Crystal & Space group & System & Functional & Calculated widest gap near the Fermi level [eV] & Calculated gap between filled and empty levels [eV] & measured \\
\hline
BaSrTi$_{2}$O$_{6}$ & R3m & - & DFT-PBEsol & 2.068 & 2.068 & Ba0.5Sr0.5TiO3 (alloy, Pm-3m): optical gap 3.96 eV (film) \\
K$_{3}$ClI$_{2}$ & P-3m1 & - & DFT-PBEsol & 3.783 & 3.783 & - \\
LuScTi2O7 & C2 & - & DFT-HSE06 & 5.474 & 5.474 & - \\
trigonal GeSb$_{4}$Te$_{7}$ & - & neutral Te interstitial, 36 atoms per supercell & HSE06@PBE & 0.472 & 0.472 & GeSb4Te7 (amorphous): optical gap 0.5 eV (film, optical transmission) \\